Calculated properties

LAK on r2SCAN geometries gives an In atom (bonded to 6 O at 2.09 to 2.28 Å) in amorphous In-Ga-Zn oxide (In:Ga:Zn = 1:2:1) (defect-free, quenched sample 3) (remark: such values missed their lab check, which had only other elements; a learned potential made the glass) a C_Q(¹¹⁵In) of 129 MHz. GGA-PBEsol gives Nb_Si in 4H-silicon carbide (4H structure, k site of the Si sublattice, defect charge +1) (remark: from a small supercell, whose images affect the defect strongly) a Nb-C bond length (3 nearest C atoms) of 2.01 angstrom, a radial force constant k_r between Nb and each of its 3 nearest C neighbours of 15.1 eV/Å², a Nb–C distance (4th nearest C atom) of 2.04 angstrom and a Nb–C stretching force constant for the 4th nearest C atom of 13.6 eV/Å². r2SCAN+rVV10 gives a surface Mo atom (bonded to O and 10 Mo, and to Cl of the adsorbate; 1.1 Å below the adsorbate-free surface's top heavy atom) beside intact adsorbed SiMe3Cl on Mo(110) slab with a p(2×1) array of O adatoms in threefold-coordinated hollows (½ monolayer) (coverage = 0.89/nm2) (remark: at best metastable, as a reacted form is lower) a Mo–O bond length of 2.06 angstrom, a smallest bonded Mo–Mo distance of 2.60 angstrom, a longest Mo–Mo bond of 3.21 angstrom and a bond length between surface Mo and adsorbate Cl of 2.82 angstrom. r2SCAN ΔSCF on r2SCAN+rVV10 geometries predicts that a C atom (in C2H6N; bonded to 3 H and N; one of 2 alike) of the adsorbed product of the step SiMe3(NMe2) → SiMe3* + NMe2* on clean W(110) surface (coverage = 0.88/nm2) (remark: not checked against measurements; the product may have lower forms) has a C 1s core-level shift vs. C bound to 3 H and N in gas-phase DMATMS after adding the work function of the adsorbate-free surface of -0.93 eV, an initial-state term of the carbon 1s core-level shift (CLS) after adding the adsorbate-free surface's work function, taking carbon bonded to 3 H and N in an isolated (CH₃)₃SiN(CH₃)₂ molecule as zero of 1.75 eV and a final-state component of the C 1s CLS vs C bonded to 3 H and N in Me3SiNMe2(g), with the adsorbate-free surface work function Φ added of -2.68 eV. rev-vdW-DF2 with HSE06 band edges gives Sn on Ge's site in zinc-blende GeSi in F-43m (with the pure elements as reservoirs) (remark: not checked against measurements) a formation energy ΔE_f with the Fermi level at the center of the bandgap of 0.61 eV and a favored charge state for the Fermi level at the gap center of 0.00 e. r²SCAN predicts that an O atom (bonded to 1 In and 3 Ga at 1.85 to 2.49 Å) in amorphous InGaZnO4 (cooled at 3 K/ps) (defect-free, quenched sample 4) (remark: such values missed their lab check; a learned potential made the glass) has a C_Q (e²qQ/h) of ¹⁷O of 3.56 MHz and an EFG tensor asymmetry of 0.05. HISS predicts that a Si dangling bond (backed by three Si) near the interface of Al2O3 on Si(001) (0.5 Å into the Si from interface 2, the lower (001) face of Si against Al2O3, total charge 0, reaction: Si• + H2O → Si-OH + H) (remark: one path at one site in one model; the released atom ends up bonded, not free; an end point may not be fully relaxed; the path dips below its start; not checked against measurements) has an initial-state energy relative to the isolated neutral dangling bond and gas-phase H2O of 0.03 eV. a collision-limit estimate on ωB97M-V//PBE0-D3(BJ) with Lindemann falloff gives the gas-phase reaction Ir(hfac)(CO)2 → Ir(CO)2 + hfac (hfac: hexafluoroacetylacetonate) (remark: not checked against measurements; spin-orbit coupling is treated only roughly) a lg(k_upper / s⁻¹) at 300 °C, 100 Pa of N2 of -18.7. r2SCAN+rVV10 predicts that In adatom on freestanding monolayer 1T-SnS2 (remark: depends on the cell's size; not checked against measurements) has a binding energy of the free neutral atom to the sheet (positive if bound) of 2.38 eV. scalar-relativistic ωB97M-V gives an isolated pair of neutral Fe and Ru atoms (lowest electronic state found, head-on collision, by centre-of-mass energy) (remark: not checked against measurements) a minimum interatomic separation R_min in a collision at 1 eV of 1.743 angstrom, a minimum interatomic separation R_min in a collision at 3 eV of 1.607 angstrom, a minimum interatomic separation R_min in a collision at 10 eV of 1.409 angstrom, a minimum interatomic separation R_min in a collision at 30 eV of 1.225 angstrom, a minimum interatomic separation R_min in a collision at 100 eV of 1.005 angstrom and a minimum interatomic separation R_min in a collision at 300 eV of 0.799 angstrom. DD-r2SCAN predicts that Cr on La's site in hexagonal La2O3 in P-3m1 (in its lowest form at each charge) (remark: not checked against measurements) has an Ω_rel for q = -1 with E_F at the valence-band maximum of -3.3 Å³ and a defect relaxation volume in charge state -1 at E_F = E_CBM of -3.8 Å³. ωB97M-V//ωB97X-D3(BJ) gives the gas-phase dissociative ionization e⁻ + SbEt → Sb⁺ + C2H5 + 2 e⁻ (remark: not checked against measurements; an atom's spin-orbit lowering may be too small) a thermochemical threshold at 0 K of 10.52 eV.